Computed values

Task: estimate the r2SCAN+D3(BJ) result for a sheet of Sn2Se3 [R-3m] (2 layers).
Answer: near-Fermi-level density of states (DOS, window half-width ≈ 0.2 eV) 0.341 states/eV per atom